compound; symmetry; functional; remark; magnetic moment per atom [μB per atom]
Cu3MgAl2O6; C2/m; DFT-r2SCAN; the magnetic order is undecided; 0.1